Computed values

compound	system	functional	remark	Gibbs energy ΔG of the post-reactive complex relative to the reactants at infinite separation (25 °C) [kJ/mol]
aqueous cleavage of the Si-Si bond of Si(OH)F-Si on an edge of a ten-atom cage cut from silicon and capped with H, as on a (100) face (a cluster model of silicon) by acid hydrolysis with H3O⁺	associative pathway, 3 additional explicit waters, etchant concentration 1 mol/L	LC-ωPBE-D3(BJ)/SMD//B3LYP-D4	this method missed its lab check; probably too high, as the hydronium must stay beside the bond	-37.7
H3O⁺-promoted hydrolysis of the Si–N bond of the Si3N4 model cluster SiF3-NHSiH3 in water	1 additional explicit water molecule(s), etchant 1 mol/L, associative pathway	ωB97M-V/SMD//B3LYP-D4	this method missed its lab check; with so few waters the separated reactants lie too high, so the etchant seems too reactive	-43.8
aqueous Al-N scission with F⁻ as the etching species (Al(NH2)2(NH3)-NHAl(NH2)2(NH3) cluster for AlN)	3 additional explicit waters, etchant concentration 1 mol/L, via initial coordination of the entering group to the metal	PBE0-D3(BJ)/SMD//B3LYP-D4	this method missed its lab check; includes the metal's uptake of water; the metal may hold too few waters; forms with a further bridge, which can be much lower, were left out	-112.4
the aqueous cleavage of the W-O bond of WO2(OH)-OWO2OH (a cluster model of WO3) by HF	6 further explicit waters, etchant at 1 mol/L, a path on which the metal first binds the new group	PBE0-D3(BJ)/SMD//B3LYP-D4	this method missed its lab check; includes the metal's uptake of water; the metal may hold too few waters; forms with a further bridge, which can be much lower, were left out	-34.7
aqueous Si-N scission of Si(NHSiH3)(NH2)2-NH2 (SiN cluster model) by 2 HF	3 more waters included explicitly, 1 mol dm⁻³ etchant with its components already associated, proceeds associatively	ωB97M-V/C-PCM//B3LYP-D4	this method missed its lab check	-115.8
the aqueous oxidation of the Ge-Ge bond of GeH(OH)2-GeH3 (a cluster model of germanium) by H2SO5	3 further explicit waters, etchant at 1 mol/L, its parts already together, multistep oxidation	LC-ωPBE-D3(BJ)/SMD//B3LYP-D4	this method missed its lab check	-386.0
aqueous reaction of H3PO4 plus H3O⁺ with BF2-OSi(OH)3 (a cluster representing borosilicate glass) that breaks the B-O bond	3 more waters included explicitly, 1 mol dm⁻³ etchant with its components already associated, proceeds associatively	LC-ωPBE-D3(BJ)/SMD//B3LYP-D4	this method missed its lab check	-9.5
F⁻-induced Si–Si bond scission in the silicon model cluster SiH(SiH3)2–SiH3 in water	associative pathway, 4 additional explicit waters, etchant concentration 1 mol/L	ωB97M-V/SMD//B3LYP-D4	this method missed its lab check	-23.2
F⁻-induced Si–Si bond scission in the silicon model cluster SiH2(SiH3)–SiH3 in water	associative pathway, 6 additional explicit waters, etchant concentration 1 mol/L	r2SCAN-D4/SMD//B3LYP-D4	this method missed its lab check	-21.2
aqueous cleavage of the Si-O bond of Si(OH)3-OGe(OH)3 (a cluster model of SiGe's oxide) by HF with HCl	3 more waters included explicitly, 1 mol dm⁻³ etchant with its components already associated, proceeds associatively	ωB97M-V/SMD//B3LYP-D4	this method missed its lab check	-7.2
the aqueous cleavage of the Zn-O bond of Zn(OH)(H2O)2-OIn(OH)2(H2O) (a cluster model of an oxide of In, Ga, Zn or Sn, such as IGZO or ITO) by H2O2 (keeping its O-O bond)	3 further explicit waters, etchant at 1 mol/L, a path on which the metal first binds the new group	LC-ωPBE-D3(BJ)/SMD//B3LYP-D4	this method missed its lab check; includes the metal's uptake of water; the metal may hold too few waters; forms with a further bridge, which can be much lower, were left out	8.1
aqueous cleavage of the Sn-O bond of Sn(CH3)(OH)2-OSn(OH)2CH3 (a cluster model of a tin-oxo resist) by two HF	3 more waters included explicitly, 1 mol dm⁻³ etchant with its components already associated, metal first takes up the new ligand	LC-ωPBE-D3(BJ)/SMD//B3LYP-D4	this method missed its lab check; includes the metal's uptake of water; the metal may hold too few waters; forms with a further bridge, which can be much lower, were left out	-55.9